Simulation summary

HSE06 on r²SCAN+rVV10 geometries predicts that zinc blende ZnO with Li on 4.17% of the cation sites and compensating vacancies on 2.08% of the O sites (stress-free, one quasi-random Zn46Li2O47 cell) (remark: not checked against measurements) has a VBM relative to wurtzite, aligned at the anions of 0.00 eV and a CBM relative to wurtzite CBM (aligned at the anions) of -0.10 eV. HSE06 on r²SCAN+rVV10 geometries predicts that ZnO in the flat-layer P6_3/mmc-type hexagonal structure (planarity imposed), with Li on 8.33% and Sc on 8.33% of cation sites (zero stress, one Zn40Li4Sc4O48 special quasirandom structure (SQS)) (remark: not checked against measurements) has a VBM relative to wurtzite, aligned at the anions of 0.08 eV and a CBM relative to wurtzite CBM (aligned at the anions) of 0.04 eV. HSE06 on r²SCAN+rVV10 geometries gives rock salt AlN with Mg on 25% of the cation sites and Sn on 25% of the cation sites (stress-free, one quasi-random Al24Mg12Sn12N48 cell) (remark: not checked against measurements) a VBM relative to wurtzite, aligned at the anions of -0.41 eV and a CBM relative to wurtzite CBM (aligned at the anions) of 1.44 eV. HSE06 on r²SCAN+rVV10 geometries gives Zn/Ge co-doped rocksalt AlN with 12.5% Zn and 12.5% Ge on the cation sites (zero stress, one Al36Zn6Ge6N48 special quasirandom structure (SQS)) (remark: not checked against measurements) a VBM relative to wurtzite, aligned at the anions of 0.19 eV and a CBM relative to wurtzite CBM (aligned at the anions) of 0.02 eV. HSE06 on r²SCAN+rVV10 geometries predicts that GaN in the flat-layer P6_3/mmc-type hexagonal structure (planarity imposed), with Zn on 12.5% and Sn on 12.5% of cation sites (zero stress, one Ga36Zn6Sn6N48 special quasirandom structure (SQS)) (remark: not checked against measurements) has a VBM relative to wurtzite, aligned at the anions of 0.19 eV and a CBM relative to wurtzite CBM (aligned at the anions) of 0.13 eV. HSE06 on r²SCAN+rVV10 geometries predicts that GaN in the flat-layer P6_3/mmc-type hexagonal structure (planarity imposed), with Zn on 25% and Ge on 25% of cation sites (zero stress, one Ga24Zn12Ge12N48 special quasirandom structure (SQS)) (remark: not checked against measurements) has a VBM relative to wurtzite, aligned at the anions of 0.18 eV and a CBM relative to wurtzite CBM (aligned at the anions) of -0.16 eV. HSE06 on r²SCAN+rVV10 geometries predicts that Mg/Ge co-doped rocksalt AlN with 12.5% Mg and 12.5% Ge on the cation sites (zero stress, one Al36Mg6Ge6N48 special quasirandom structure (SQS)) (remark: not checked against measurements) has a VBM relative to wurtzite, aligned at the anions of -0.03 eV and a CBM relative to wurtzite CBM (aligned at the anions) of 0.17 eV. HSE06 on r²SCAN+rVV10 geometries gives cobalt-doped zinc blende ZnO, 4.17 at.% on the cation sublattice (zero stress, one Zn46Co2O48 special quasirandom structure (SQS)) (remark: not checked against measurements) a VBM relative to wurtzite, aligned at the anions of 0.00 eV and a CBM relative to wurtzite CBM (aligned at the anions) of -0.11 eV. HSE06 on r²SCAN+rVV10 geometries predicts that Mg/W co-doped rocksalt GaN with 12.5% Mg and 4.17% W on the cation sites (zero stress, one Ga40Mg6W2N48 special quasirandom structure (SQS)) (remark: not checked against measurements) has a VBM relative to wurtzite, aligned at the anions of -0.10 eV and a CBM relative to wurtzite CBM (aligned at the anions) of -0.13 eV. HSE06 on r²SCAN+rVV10 geometries gives beryllium and titanium co-doped zinc blende GaN, 12.5 at.% Be and 12.5 at.% Ti on the cation sublattice (zero stress, one Ga36Be6Ti6N48 special quasirandom structure (SQS)) (remark: not checked against measurements) a VBM relative to wurtzite, aligned at the anions of -0.31 eV and a CBM relative to wurtzite CBM (aligned at the anions) of 0.26 eV.